Calculated properties

formula, space group, theory, remark, formation energy from the elements [eV/atom]
CaZnAs (calcium zinc arsenide), C2/m, TM, doubtful: it includes the strain energy of another functional's geometry, -0.73
C8N4H24BrCl, P21, DFT-LDA, doubtful: it includes the strain energy of another functional's geometry, -0.40
intermetallic YV2Al4, I4/mmm, DFT (PBEsol), -, -0.36
intermetallic Ba2CuZn, Amm2, r2SCAN meta-GGA, -, -0.07